Calculated properties

Compound & Symmetry & System & Functional & Remark & Result \\
\hline
monoclinic lithium aluminum chromium oxide Li₃Al₂CrO₆ & C2/m, No. 12 & - & r2SCAN+U & without scattering by spins & r2SCAN+U phonon thermal conductivity in the a direction at 300 K from Boltzmann transport theory 18.29 W m⁻¹ K⁻¹; lattice contribution to the thermal conductivity along b at 300 K (Peierls–Boltzmann equation, r2SCAN with a Hubbard U correction) 17.11 W m⁻¹ K⁻¹; lattice thermal conductivity along the c axis at 300 K (BTE, r2SCAN+U) 8.83 W m⁻¹ K⁻¹; largest principal value of the r2SCAN+U BTE lattice thermal conductivity tensor at 300 K 18.29 W m⁻¹ K⁻¹; average lattice thermal conductivity of the isotopically pure crystal at 300 K (BTE, r2SCAN+U) 14.57 W m⁻¹ K⁻¹ \\
tetragonal zirconium copper phosphide Zr₄CuP & P4/mcc, No. 124 & compare: mixture & LDA & - & LDA equilibrium volume 17.77 Å³/atom; LDA formation energy -0.628 eV per atom \\